DFT results

Gd3Te4 (space group C2/m)
functional: r2SCAN
magnetic moment per atom: 0.00 μB per atom

rhombohedral I6 Rb4 Sr1 (space group R-3c, rhombohedral)
functional: r2SCAN+rVV10
magnetic moment per atom: 0.00 μB per atom

rhombohedral Ni1 Pb24 Sn7 Te32 (space group R3m, rhombohedral)
functional: r2SCAN+rVV10
magnetic moment per atom: 0.00 μB per atom

monoclinic Ir1 Rh2 Te6 (space group C2/m, monoclinic)
functional: r2SCAN
magnetic moment per atom: 0.00 μB per atom

trigonal Ca2 Ga3 Ge1 (space group P3m1, trigonal)
functional: r2SCAN+rVV10
magnetic moment per atom: 0.00 μB per atom

rhombohedral Cs1 I1 O3 (space group R3m, rhombohedral)
functional: r2SCAN
magnetic moment per atom: 0.00 μB per atom

LaRh2Ge2 (space group I4/mmm)
functional: r2SCAN
magnetic moment per atom: 0.00 μB per atom

marcasite-type MnSb2 (space group Pnnm, orthorhombic)
functional: r2SCAN
magnetic moment per atom: 0.00 μB per atom

PbAs2O6 (space group P-31m)
functional: r2SCAN+rVV10
magnetic moment per atom: 0.00 μB per atom

orthorhombic Al1 Co2 Y2 (space group Immm, orthorhombic)
functional: r2SCAN+rVV10
remark: the magnetic order is undecided
magnetic moment per atom: 0.00 μB per atom

triclinic Ag8 Cd15 Ga8 Ge1 S32 (space group P1, triclinic)
functional: r2SCANh
magnetic moment per atom: 0.00 μB per atom

orthorhombic Ba3 Pd2 Zn3 (space group Cmcm, orthorhombic)
functional: r2SCAN
magnetic moment per atom: 0.00 μB per atom

hexagonal Al1 N1 Ti2 (space group P63/mmc, hexagonal)
functional: r2SCAN
magnetic moment per atom: 0.00 μB per atom

NaPb2IO6 (space group P21/c)
functional: r2SCAN+rVV10
magnetic moment per atom: 0.00 μB per atom

rhombohedral Cr5 O14 Sr5 (space group R-3m, rhombohedral)
functional: r2SCAN+U
magnetic moment per atom: 0.00 μB per atom

rhombohedral Ba1 Cr2 O8 Tl2 (space group R-3m, rhombohedral)
functional: HSE06
magnetic moment per atom: 0.00 μB per atom